Calculated properties

With PBEsol, we obtain for a neutral vacancy on the Ge sublattice (site 1 of 7) in Ge₇Sn (Pmn2₁) (Ge-rich environment, 32 atoms per supercell) (remark: doubtful) a formation enthalpy of 1.48 eV.
With MACE-MPA-0+D3(BJ) (machine-learned potential), we obtain for a neutral vacancy on the Bi sublattice (site 1 of 2) in Bi₄S₃Te₃ (P-1) (30-atom supercell, referenced to the pure elements) a formation enthalpy of 1.97 eV.
With LDA, we obtain for the neutral H interstitial in A15 AuTi₃ (Au-rich environment, 32 atoms per supercell) (remark: doubtful: it includes the strain energy of another functional's geometry) a formation enthalpy of -0.98 eV.
Calculations on a neutral vacancy on the P sublattice (next to 3 Mo, 2 Ta and 1 W) in Mo₂WTaP₄ (Amm2) (24-atom supercell, referenced to the pure elements) with r2SCAN (remark: doubtful: it includes the strain energy of another functional's geometry) yield a formation enthalpy of 3.22 eV.
Calculations on a neutral Na-on-Ti antisite in O3-TiNaO₂ (28-atom supercell, referenced to the pure elements) with PBE yield a formation enthalpy of 0.65 eV.
Calculations on the neutral H interstitial in Na₃Cl₂I (P-3m1) (24-atom supercell, +2.4% in-plane biaxial strain, (0001)-oriented in the ordered crystal's frame, pure-element reservoirs) with PBEsol (remark: doubtful: it includes the strain energy of another functional's geometry) yield a formation enthalpy of 2.03 eV.
Calculations on a neutral vacancy on the La sublattice in LaOI (lanthanum oxide iodide) (P4/nmm) (24-atom supercell, referenced to the pure elements) with PBE+D3(BJ) yield a formation enthalpy of 11.63 eV.
Calculations on a neutral O interstitial in ferroelectric lithium metaniobate (R3c) (40-atom supercell, referenced to the pure elements) with revPBE (remark: doubtful: it includes the strain energy of another functional's geometry) yield a formation enthalpy of 2.29 eV.
With LAK, we obtain for a neutral vacancy on the Si sublattice (next to 3 C) in Si₅C₄Ge (Cm) (30-atom supercell, referenced to the pure elements) (remark: doubtful: it includes the strain energy of another functional's geometry) a formation enthalpy of 0.24 eV.
Calculations on a neutral vacancy on the Al sublattice (site 1 of 4) in Al₄N₂SbP (Pm) (32-atom supercell, referenced to the pure elements) with PET-MAD-S 1.6 (machine-learned potential) yield a formation enthalpy of 0.85 eV.
With LDA, we obtain for a neutral Cd vacancy in CdZn2S2Se (I-4m2) (30-atom cell, from the pure elements) (remark: doubtful: it includes the strain energy of another functional's geometry) a formation enthalpy of 3.96 eV.
With PBE, we obtain for a neutral vacancy on the Ge sublattice (site 6 of 6) in SiGe (Cm) (Ge-rich environment, 36 atoms per supercell) (remark: doubtful: it includes the strain energy of another functional's geometry) a formation enthalpy of 2.39 eV.
With PBEsol, we obtain for a neutral vacancy on the O sublattice (site 4 of 8) in NiFeBa₄O₈ (Pc) (28-atom supercell, referenced to the pure elements) (remark: doubtful: it includes the strain energy of another functional's geometry) a formation enthalpy of 1.77 eV.
With PBEsol+D3, we obtain for a neutral In-on-Ga antisite (site 7 of 7) in Ga₇InN₈ (P3m1) (48-atom supercell, referenced to the pure elements) (remark: doubtful: it includes the strain energy of another functional's geometry) a formation enthalpy of 1.71 eV.
With SevenNet-0 (machine-learned potential), we obtain for a neutral vacancy on the S sublattice (next to 3 In) in GaIn₂S₄ (P3m1) (28-atom supercell, referenced to the pure elements) (remark: doubtful: it includes the strain energy of another functional's geometry) a formation enthalpy of 0.13 eV.
Calculations on a neutral vacancy on the F sublattice (site 2 of 5) in CaSr₃HF₇ (Amm2) (24-atom supercell, referenced to the pure elements) with PBEsol yield a formation enthalpy of 6.60 eV.
With r2SCAN, we obtain for a neutral W vacancy in WMoS3Se (P3m1) (24-atom cell, from the pure elements) (remark: doubtful: it includes the strain energy of another functional's geometry) a formation enthalpy of 6.39 eV.
With PBEsol, we obtain for a neutral vacancy on the Hf sublattice in a sheet of NbHfS₄ (in-plane strain εxx = εyy = +1%, 36 atoms per cell, elemental reference states) a formation enthalpy of 5.59 eV.
With PBEsol, we obtain for a neutral Zn interstitial in ZnCd₅S₂Se₄ (P3m1) (36-atom supercell, referenced to the pure elements) a formation enthalpy of 1.69 eV.
With PBEsol, we obtain for a neutral Al-on-In antisite (next to 4 Al, 4 In and 4 Zr) in Al₃In₃Zr₂ (P-4m2) (32-atom supercell, referenced to the pure elements) (remark: doubtful: it includes the strain energy of another functional's geometry) a formation enthalpy of -0.20 eV.
Calculations on a neutral vacancy on the Ca sublattice in CaSb₂ (calcium diantimonide) (Cmcm) (Ca-rich environment, 30 atoms per supercell) with PBEsol (remark: doubtful) yield a formation enthalpy of 2.69 eV.
With LDA, we obtain for a neutral Ge vacancy (6-fold site) in Ge5SiN8 (R-3m) (28-atom cell, from the pure elements) (remark: doubtful: it includes the strain energy of another functional's geometry) a formation enthalpy of 7.89 eV.
With r2SCAN, we obtain for a neutral vacancy on the N sublattice (next to 4 Al and 2 Sc) in AlScN₂ (P4/mmm) (32-atom supercell, referenced to the pure elements) a formation enthalpy of 3.74 eV.
Calculations on a neutral vacancy on the Os sublattice in orthorhombic osmium diboride (Pmmn) (B-rich environment, 24 atoms per supercell) with PBE yield a formation enthalpy of 2.49 eV.
Calculations on the neutral N interstitial in Rh (elemental rhodium) (27-atom supercell, referenced to the pure elements) with PBE (remark: doubtful: it includes the strain energy of another functional's geometry) yield a formation enthalpy of 2.40 eV.
With r2SCAN, we obtain for a neutral vacancy on the Ti sublattice in Ti₂ZrO (Cmmm) (32-atom supercell, referenced to the pure elements) (remark: doubtful: it includes the strain energy of another functional's geometry) a formation enthalpy of 2.12 eV.
With MS2, we obtain for the neutral O interstitial in NiAs-type SnPt (Sn-rich environment, 32 atoms per supercell) (remark: doubtful: it includes the strain energy of another functional's geometry) a formation enthalpy of -0.25 eV.
Calculations on a neutral vacancy on the O sublattice (next to 2 Al) in ScAlO₃ (scandium orthoaluminate) (R32) (40-atom supercell, referenced to the pure elements) with SevenNet-l3i5 (machine-learned potential) yield a formation enthalpy of 7.81 eV.
Calculations on a neutral vacancy on the Cl sublattice (3-fold site) in orthorhombic plumbous chloride (Cl-rich environment, 24 atoms per supercell) with PET-OMat-S (machine-learned potential) yield a formation enthalpy of 3.12 eV.
Calculations on a neutral Ge vacancy (site 2 of 8) in SiGe2 (P3m1) (36-atom cell, Ge-rich) with MACE-MPA-0 (machine-learned potential) yield a formation enthalpy of 2.67 eV.
With PBEsol, we obtain for a neutral vacancy on the P sublattice in In₂PAs (R3m) (in-plane biaxial strain of +3%, (0001) orientation (pseudocubic {111}), 28-atom simulation cell, elemental phases as reference) (remark: doubtful: it includes the strain energy of another functional's geometry) a formation enthalpy of 2.47 eV.
With LDA, we obtain for a neutral N vacancy (site 6 of 6) in ScGa3Al2N6 (P3m1) (36-atom cell, from the pure elements) a formation enthalpy of 5.89 eV.